[rev-vdW-DF2] SiH3Cl adsorbed on Ru/Si-terminated CsCl-type RuSi(110) precovered with 6.2 CO per nm², lateral cell area: 0.97 nm² (remark: it may split as it lands): Bader net charge Q_ads = 0.03 e, work function shift upon adsorption = -0.12 eV, highest harmonic vibrational frequency of the adsorbate = 2164 cm-1
[rev-vdW-DF2] Ru(acac)2(CO)2 adsorbed on Ru(0001) precovered with 13.2 Al per nm², 1.59 nm² cell, acac: acetylacetonate (remark: the surface itself rearranges; the search may have missed a lower arrangement of the layer): Bader net charge Q_ads = -4.93 e, work function shift upon adsorption = -0.46 eV
[rev-vdW-DF2] CH3O adsorbed on Rh(111) precovered with 1.3 hfac per nm², 1.57 nm² cell, hfac: hexafluoroacetylacetonate: Bader net charge Q_ads = -0.36 e, work function shift upon adsorption = -0.28 eV, highest harmonic vibrational frequency of the adsorbate = 3038 cm-1
[rev-vdW-DF2] SiH3SiHSiH3/Mo3Si(110) (Si termination, PF3 precoverage 3.7 nm⁻²), lateral cell area: 1.35 nm² (remark: the layer rearranges into a higher form than its reference, and a lower one may exist): Bader net charge Q_ads = 0.02 e, work function shift upon adsorption = -0.43 eV, highest harmonic vibrational frequency of the adsorbate = 2191 cm-1